Computed values

compound, symmetry, system, method, remark, true tensile stress (at 22.5% tensile strain) [GPa], true tensile stress (at 25% tensile strain) [GPa], true tensile stress (at 27.5% tensile strain) [GPa], true tensile stress (at 30% tensile strain) [GPa]
Cu, "Fm-3m, No. 225", "under a constant hydrostatic pressure of 4 GPa, in tension along [111], other stresses relaxed, stress and strain counted from the hydrostatic state", r²SCAN, past the first instability in r2SCAN, 27.7, 27.7, 27.4, 26.5